| compound | space group | case | experiment | theory | remark | result |
|---|---|---|---|---|---|---|
| GdMnGe2O7 | Cmme | - | - | HSEsol | - | calculated largest energy gap near the Fermi level 3.522 eV; calculated E_gap (HOMO-LUMO) 3.522 eV; maximum local spin moment 6.944 μB |
| rhombohedral MgZn6S7 | R3m | Cl-for-S substitution (ClS) (site 7 of 7), 1 of 21 replaced | - | HSE | doubtful: it includes the strain energy of another functional's geometry | substitutional energy 2.04 eV |
| FeCo2PtNi4 | P4/mmm | Pd substituting for Pt, 1 in 4 | - | PBEsol+DMFT | - | maximum long-time d-shell magnetic moment in the paramagnetic phase 2.519 μB; largest instantaneous d-electron local moment 2.756 μB |
| tetragonal La2Pt4AlGe3 | P-4m2 | neutral Pt vacancy (VPt) (site 3 of 3), calculated in a cell of 30 atoms | - | HSE | - | DOS near EF (about ±0.4 eV) 0.446 states/eV per atom |
| α-ruthenium tetraphosphide | P21/c | - | band gap 0.38 eV (r, CdP4 type, powder, 300 to 500 K, thermal gap, twice the resistivity activation energy, resistivity vs temperature) | HSE | - | calculated Eg^dir 1.623 eV |
| Ba2Sr3Ca4 | C2/m | neutral Ca vacancy (next to 2 Ba, 4 Ca and 6 Sr), 36-atom cell, from the pure elements | - | r²SCAN | - | defect formation enthalpy ΔHf 1.00 eV |
| trigonal Co2NiAl3 | P3m1 | (11-20) face, thickness t = 8.1 Å | - | HISS | - | calculated electronic band gap 0.00 eV |
| tetragonal Sr2Ti2AsSbOF2 | I4mm | (100) face, thickness t = 4.0 Å | - | HISS+SOC | - | calculated Eg^dir 0.829 eV |
| La2Pd2O5 | P42/m | (101) surface, 8.5 Å film | - | HSE | - | valence band maximum below the vacuum level 5.37 eV |
| tetragonal LaAu6Si2 | P4/mmm | In-for-Si substitution (InSi), 1 of 8 replaced | - | r2SCAN+rVV10 | - | DOS near EF (about ±0.4 eV) 0.330 states/eV per atom |
| orthorhombic Mg2NiGa3 | Cmcm | (010) face, thickness t = 12.7 Å | - | HSE12 | doubtful: it includes the strain energy of another functional's geometry | E_surf 1.16 J/m^2 |
| trigonal CsPbTlCl6 | P312 | (11-20) face, thickness t = 7.2 Å | - | GGA-PBEsol | - | calculated Eg^dir 2.448 eV |
| cubic HfNbCr4 | F-43m | Co-for-Cr substitution (CoCr), 1 of 16 replaced | - | r2SCAN+rVV10 | - | substitutional energy 0.11 eV |
| orthorhombic In2GaP2Sb | Imm2 | (010) face, thickness t = 12.5 Å | - | r2SCAN+D3(BJ) | - | valence band maximum below the vacuum level 4.76 eV |
| Cr3Si-type V3Ge | - | Rh-for-vanadium substitution (Rh_V), 1 of 24 replaced | - | r2SCAN-L | - | DOS near EF (about ±0.4 eV) 1.092 states/eV per atom |
| monoclinic Ga4Al4N7P | Cm | neutral P self-interstitial (P_i), calculated in a cell of 32 atoms | - | GGA-PBEsol | doubtful | total magnetization of the cell 0.500 μB; maximum local spin moment 0.072 μB |
| monoclinic Pb2Si5Ge3O18 | Pm | - | - | BEEF-vdW | doubtful: it includes the strain energy of another functional's geometry | enthalpy of formation -2.17 eV/atom |
| Cu2Al3 | P-3m1 | (11-20) surface, 4.1 Å film | - | HISS | doubtful | electron work function 4.50 eV |
| CoPSe | P21/c | Si substituting for P, 1 in 8 | - | HSE | doubtful: it includes the strain energy of another functional's geometry | substitutional energy 0.92 eV |
| uranyl fluoride (UO2F2) | - | isolated sheet | - | SOGGA | - | E_vac − E_CBM 6.47 eV |
| Nb3V3GeSi2 | P-62m | - | - | SevenNet-l3i5 (machine-learned potential) | - | enthalpy of formation -0.49 eV/atom |
| stannite copper cadmium tin sulfide | - | vanadium-for-Sn substitution, 1 of 4 replaced | - | r²SCAN | - | substitutional energy -1.26 eV |
| cubic HfRu3C | Pm-3m | F-for-C substitution (FC), 1 of 8 replaced | - | r2SCAN+SOC | - | DOS near EF (about ±0.4 eV) 0.527 states/eV per atom |
| rhombohedral YScAsTe | R3m | (11-20) face, thickness t = 6.0 Å | - | HSEsol | - | electron work function 3.44 eV |
| rhombohedral Hf2ZrTi5N8 | R3m | W-for-Ti substitution (WTi) (site 5 of 5), 20% W-doped | - | WC | - | DOS near EF (about ±0.4 eV) 0.402 states/eV per atom |
| CoPTe | Pca21 | (100) surface, 11.6 Å film | - | r²SCAN | - | valence band maximum below the vacuum level 4.86 eV |
| tetragonal TiTaV2Ge2 | P4mm | Zr-for-Ta substitution (Zr_Ta), 1 of 4 replaced | - | HSE | - | DOS near EF (about ±0.4 eV) 0.328 states/eV per atom |
| tetragonal Li4IrO4 | I4/m | - | - | TASK | not the ground state; doubtful | hole effective mass (harmonic mean over directions) 0.799 m_0 |
| HfIrCuAl | F-43m | - | - | PET-OMAD-S (machine-learned potential) | - | enthalpy of formation -0.64 eV/atom |
| orthorhombic MgZrN2 | Pnma | - | - | HSEsol | - | calculated largest energy gap near the Fermi level 2.391 eV; calculated E_gap (HOMO-LUMO) 2.391 eV |
| B2 VRu | Pm-3m | Lu-for-vanadium substitution (Lu_V), 1 of 16 replaced | - | r²SCAN | doubtful | DOS near EF (about ±0.4 eV) 1.370 states/eV per atom |
| monoclinic Be2ZnSe3 | Cc | (010) face, thickness t = 11.3 Å | - | r²SCAN | - | E_surf 0.49 J/m^2 |